First-principles data

| compound | space group | theory | formation energy [eV per atom] |
|---|---|---|---|
| NaV2O5 | Pmmn | r²SCAN | -2.57 |
| Co₆ZrPtGe₅ | P6̄m2, #187 | GGA-PBE | -0.16 |